{"compound": "silicon-rich hydrogenated amorphous silicon nitride (SiN:H) with 13% H (modelled as Si52N56H16)", "system": "one Ar atom, at one cell's lowest site, centred 2.47 Å from the nearest atom of the undisturbed glass, closest contact Ar to H 2.62 Å, at rest", "method": "r2SCAN+rVV10", "remark": "the glass is a bond-switching model", "highest harmonic eigenfrequency of the guest with the glass immobilised [cm^-1]": 160, "2nd highest harmonic frequency of the guest (host atoms fixed) [cm^-1]": 100, "3rd highest harmonic frequency from the guest-only partial Hessian [cm^-1]": 80}
{"compound": "a-Ta2O5", "system": "one Kr atom, at one cell's lowest site, centred 2.49 Å from the nearest atom of the undisturbed glass, closest contact Kr to O 2.79 Å, at rest", "method": "r2SCAN+rVV10", "remark": "a learned potential made the glass", "highest harmonic eigenfrequency of the guest with the glass immobilised [cm^-1]": 140, "2nd highest harmonic frequency of the guest (host atoms fixed) [cm^-1]": 110, "3rd highest harmonic frequency from the guest-only partial Hessian [cm^-1]": 70}
{"compound": "a-MgSiO3", "system": "one triplet O2 molecule, at one cell's lowest site, centred 2.25 Å from the nearest atom of the undisturbed glass, closest contact O to Mg 2.48 Å, at rest", "method": "r2SCAN+rVV10", "remark": "a learned potential made the glass; the search can miss sites where the gas takes an electron or reacts", "highest harmonic eigenfrequency of the guest with the glass immobilised [cm^-1]": 1600, "2nd highest harmonic frequency of the guest (host atoms fixed) [cm^-1]": 250, "3rd highest harmonic frequency from the guest-only partial Hessian [cm^-1]": 250, "4th highest guest harmonic frequency in the frozen-host approximation [cm^-1]": 120, "5th highest guest harmonic frequency in the frozen-host approximation [cm^-1]": 90}
{"compound": "a-Ga2O3", "system": "one triplet O2 molecule, at one cell's bottleneck, in a ring of 5 Ga and 5 O atoms, centred 1.66 Å from the nearest atom of the undisturbed glass, closest contact O to Ga 2.28 Å, at the transition state", "method": "r2SCAN+rVV10", "remark": "a learned potential made the glass; bonds of the glass change; the search can miss sites where the gas takes an electron or reacts; a lower path may be missing", "highest harmonic eigenfrequency of the guest with the glass immobilised [cm^-1]": 1410, "2nd highest harmonic frequency of the guest (host atoms fixed) [cm^-1]": 320, "3rd highest harmonic frequency from the guest-only partial Hessian [cm^-1]": 320, "4th highest guest harmonic frequency in the frozen-host approximation [cm^-1]": 240, "5th highest guest harmonic frequency in the frozen-host approximation [cm^-1]": 220}
{"compound": "a-GeSe2", "system": "one H2 molecule, at one cell's lowest site, centred 3.45 Å from the nearest atom of the undisturbed glass, closest contact H to Se 3.25 Å, at rest", "method": "r2SCAN+rVV10", "remark": "a learned potential made the glass", "highest harmonic eigenfrequency of the guest with the glass immobilised [cm^-1]": 4320, "2nd highest harmonic frequency of the guest (host atoms fixed) [cm^-1]": 240, "3rd highest harmonic frequency from the guest-only partial Hessian [cm^-1]": 230, "4th highest guest harmonic frequency in the frozen-host approximation [cm^-1]": 170, "5th highest guest harmonic frequency in the frozen-host approximation [cm^-1]": 150}
{"compound": "amorphous TiSi2O6", "system": "one H2O molecule, at one cell's bottleneck, in a ring of 3 Ti, 6 Si and 9 O atoms, centred 2.05 Å from the nearest atom of the undisturbed glass, closest contact H to O 1.85 Å, at the transition state", "method": "r2SCAN+rVV10", "remark": "a learned potential made the glass; bonds of the glass change; a lower path may be missing", "7th highest guest harmonic frequency in the frozen-host approximation [cm^-1]": 260, "8th highest guest harmonic frequency in the frozen-host approximation [cm^-1]": 180}
{"compound": "a-As2Se3", "system": "one CH4 molecule, at one cell's bottleneck, centred 2.43 Å from the nearest atom of the undisturbed glass, closest contact H to Se 2.44 Å, at the transition state", "method": "r2SCAN+rVV10", "remark": "a learned potential made the glass; a lower path may be missing", "13th highest guest harmonic frequency in the frozen-host approximation [cm^-1]": 200, "14th highest guest harmonic frequency in the frozen-host approximation [cm^-1]": 180}
{"compound": "a-La2Si2O7", "system": "one Ar atom, at one cell's lowest site, centred 2.63 Å from the nearest atom of the undisturbed glass, closest contact Ar to O 2.80 Å, at rest", "method": "r2SCAN+rVV10", "remark": "a learned potential made the glass", "highest harmonic eigenfrequency of the guest with the glass immobilised [cm^-1]": 170, "2nd highest harmonic frequency of the guest (host atoms fixed) [cm^-1]": 130, "3rd highest harmonic frequency from the guest-only partial Hessian [cm^-1]": 90}
{"compound": "amorphous SnO2", "system": "one H2O molecule, at one cell's lowest site, centred 1.72 Å from the nearest atom of the undisturbed glass, closest contact H to O 1.38 Å, at rest", "method": "r2SCAN+rVV10", "remark": "a learned potential made the glass; bonds of the glass change; for the intact gas, which may also react with the glass", "7th highest guest harmonic frequency in the frozen-host approximation [cm^-1]": 480, "8th highest guest harmonic frequency in the frozen-host approximation [cm^-1]": 360, "9th highest guest harmonic frequency in the frozen-host approximation [cm^-1]": 270}
{"compound": "a-GeS2", "system": "one CO molecule, at one cell's lowest site, centred 3.73 Å from the nearest atom of the undisturbed glass, closest contact O to S 3.42 Å, at rest", "method": "r2SCAN+rVV10", "remark": "a learned potential made the glass", "highest harmonic eigenfrequency of the guest with the glass immobilised [cm^-1]": 2180, "2nd highest harmonic frequency of the guest (host atoms fixed) [cm^-1]": 100, "3rd highest harmonic frequency from the guest-only partial Hessian [cm^-1]": 90, "4th highest guest harmonic frequency in the frozen-host approximation [cm^-1]": 60, "5th highest guest harmonic frequency in the frozen-host approximation [cm^-1]": 60}
{"compound": "amorphous Hf2Si2O5N2", "system": "one triplet O2 molecule, at one cell's lowest site, centred 2.46 Å from the nearest atom of the undisturbed glass, closest contact O to O 2.52 Å, at rest", "method": "r2SCAN+rVV10", "remark": "a learned potential made the glass; the search can miss sites where the gas takes an electron or reacts", "highest harmonic eigenfrequency of the guest with the glass immobilised [cm^-1]": 1550, "2nd highest harmonic frequency of the guest (host atoms fixed) [cm^-1]": 280, "3rd highest harmonic frequency from the guest-only partial Hessian [cm^-1]": 230, "4th highest guest harmonic frequency in the frozen-host approximation [cm^-1]": 210, "5th highest guest harmonic frequency in the frozen-host approximation [cm^-1]": 150, "6th highest guest harmonic frequency in the frozen-host approximation [cm^-1]": 120}
{"compound": "a-Y2Si2O7", "system": "one Ne atom, at one cell's bottleneck, in a ring of 2 Y, 3 Si and 5 O atoms, centred 1.22 Å from the nearest atom of the undisturbed glass, closest contact Ne to O 2.34 Å, at the transition state", "method": "r2SCAN+rVV10", "remark": "a learned potential made the glass; bonds of the glass change", "highest harmonic eigenfrequency of the guest with the glass immobilised [cm^-1]": 340, "2nd highest harmonic frequency of the guest (host atoms fixed) [cm^-1]": 290}
{"compound": "Si22C22O33H66 model of organosilicate glass (SiCOH) with a methyl-to-silicon ratio of 1", "system": "one NO molecule, at one cell's lowest site, centred 2.36 Å from the nearest atom of the undisturbed glass, closest contact O to H 2.67 Å, at rest", "method": "r2SCAN+rVV10", "remark": "the glass is a bond-switching model; the search can miss sites where the gas takes an electron or reacts", "highest harmonic eigenfrequency of the guest with the glass immobilised [cm^-1]": 1970, "2nd highest harmonic frequency of the guest (host atoms fixed) [cm^-1]": 130, "3rd highest harmonic frequency from the guest-only partial Hessian [cm^-1]": 110, "4th highest guest harmonic frequency in the frozen-host approximation [cm^-1]": 90, "5th highest guest harmonic frequency in the frozen-host approximation [cm^-1]": 60, "6th highest guest harmonic frequency in the frozen-host approximation [cm^-1]": 50}
{"compound": "a-MgAl2O4", "system": "one H2 molecule, at one cell's bottleneck, in a ring of 2 Al, 2 Mg and 4 O atoms, centred 1.18 Å from the nearest atom of the undisturbed glass, closest contact H to Mg 1.86 Å, at the transition state", "method": "r2SCAN+rVV10", "remark": "a learned potential made the glass; bonds of the glass change", "highest harmonic eigenfrequency of the guest with the glass immobilised [cm^-1]": 4000, "2nd highest harmonic frequency of the guest (host atoms fixed) [cm^-1]": 1350, "3rd highest harmonic frequency from the guest-only partial Hessian [cm^-1]": 1110, "4th highest guest harmonic frequency in the frozen-host approximation [cm^-1]": 790, "5th highest guest harmonic frequency in the frozen-host approximation [cm^-1]": 670}
{"compound": "porous OSG (SiCOH) network of composition Si27C18O45H54 with three Si atoms for every two methyl groups", "system": "one NO molecule, at one cell's bottleneck, centred 2.99 Å from the nearest atom of the undisturbed glass, closest contact N to H 2.86 Å, at the transition state", "method": "r2SCAN+rVV10", "remark": "the glass is a bond-switching model; the search can miss sites where the gas takes an electron or reacts; a lower path may be missing; the top is approximate, as no saddle converged", "highest harmonic eigenfrequency of the guest with the glass immobilised [cm^-1]": 1990, "2nd highest harmonic frequency of the guest (host atoms fixed) [cm^-1]": 60, "3rd highest harmonic frequency from the guest-only partial Hessian [cm^-1]": 50}
{"compound": "borosilicate glass (Si30B8O72 model, Si:B = 15:4)", "system": "one H2O molecule, at one cell's lowest site, centred 2.06 Å from the nearest atom of the undisturbed glass, closest contact O to B 1.70 Å, at rest", "method": "r2SCAN+rVV10", "remark": "the glass is a bond-switching model", "7th highest guest harmonic frequency in the frozen-host approximation [cm^-1]": 370, "8th highest guest harmonic frequency in the frozen-host approximation [cm^-1]": 270, "9th highest guest harmonic frequency in the frozen-host approximation [cm^-1]": 230}